Q: What does r2SCAN+rVV10 give for amorphous C at 3.394 g/cm³ (remark: a learned potential made the glass)?
A: The Young's modulus (Y) is 961 GPa, the mean coordination number ⟨r⟩ is 3.94, the avg. bond length is 1.533 Å, the energy of formation ΔE$_{f}$ is 0.554 eV atom⁻¹ and the pressure is 11 GPa.